At the HSE06 on r²SCAN geometries level, an O atom (bonded to 2 In and 2 Zn; to 1 In and 2 Zn without the defect; 2.72 Å from the defect) at interstitial H (charge -1; as a hydroxyl; nearest metals Zn at 2.1 Å, Ga at 2.4 Å, In at 2.5 Å, Zn at 2.6 Å and Zn at 2.7 Å) in amorphous form of InGaZnO<sub>4</sub> (remark: such values missed their lab check; a learned potential made the glass; metals trap two of the electrons, and in HSE06 such forms are almost never as stable as charge +1; includes a lasting rearrangement of the glass) shows a ¹⁷O quadrupolar coupling constant C_Q of 2.84 MHz.